With HSE06+D3(BJ), we obtain for a sheet of HfZrTaS6 [P312] (1 layer) a density of states N(E) averaged over approximately EF ± 0.2 eV of 0.351 states/eV per atom.
Calculations on Sc3CoIn3Ge2 [P-62m] with r²SCAN yield a density of states N(E) averaged over approximately EF ± 0.2 eV of 0.344 states/eV per atom.
Calculations on an Y5PdCu4(101) slab [P4/mmm] (d_slab = 10.1 Å) with HISS yield a density of states N(E) averaged over approximately EF ± 0.2 eV of 0.509 states/eV per atom.
Calculations on a La3Zn2Ga(100) slab [Cmmm] (d_slab = 10.5 Å) with r²SCAN yield a density of states N(E) averaged over approximately EF ± 0.2 eV of 0.794 states/eV per atom.
Calculations on MnCo4Al5 [P4/mmm] with optPBE-vdW yield a density of states N(E) averaged over approximately EF ± 0.2 eV of 0.468 states/eV per atom, a spin polarization ratio near the Fermi energy of -18.72 % and a maximum site-projected spin moment of 1.890 μB.
Calculations on a NbNi2Al3(110) slab [P4/mmm] (d_slab = 8.1 Å) with WC yield a density of states N(E) averaged over approximately EF ± 0.2 eV of 0.639 states/eV per atom.
With r²SCAN, we obtain for PtCu3 [Pm-3m] (remark: doubtful) a density of states N(E) averaged over approximately EF ± 0.2 eV of 0.446 states/eV per atom.
Calculations on a (10-10) film of Sc3Pt2 (t ≈ 12 Å, outermost Pt atoms replaced with Ni) with vdW-DF3-opt2 yield a density of states N(E) averaged over approximately EF ± 0.2 eV of 0.915 states/eV per atom.
With HSE, we obtain for a Ti5Rh4Pt(101) slab [P4/mmm] (d_slab = 11.4 Å) a density of states N(E) averaged over approximately EF ± 0.2 eV of 0.428 states/eV per atom.
Calculations on a FePtCu2(110) slab [P4mm] (d_slab = 7.6 Å) with GGA-PBEsol yield a density of states N(E) averaged over approximately EF ± 0.2 eV of 0.714 states/eV per atom, a spin polarization ratio near the Fermi energy of -45.04 % and a maximum site-projected spin moment of 2.999 μB.
Calculations on a (010) film of Ti2Nb2In (about 11 Å thick (on the ordered crystal's own axes), with Sn for the outermost In) with GGA-PBEsol yield a density of states N(E) averaged over approximately EF ± 0.2 eV of 1.170 states/eV per atom, a spin polarization ratio near the Fermi energy of 3.14 % and a maximum site-projected spin moment of 0.137 μB.
Calculations on the (101) surface of Hf4CoBi2 [I4/mcm] (11.5 Å film) with GGA-PBEsol yield a density of states N(E) averaged over approximately EF ± 0.2 eV of 0.859 states/eV per atom.